First-principles data

With r2SCAN, we obtain for the (11-20) surface of Fe3Co3Si2 [R3m] a work function Φ of 4.79 eV. With r2SCAN, we obtain for interstitial Zn in Pt3Ge2 [Pnma] a ΔM_tot of the cell on adding one Zn atom of 0.00 μ_B.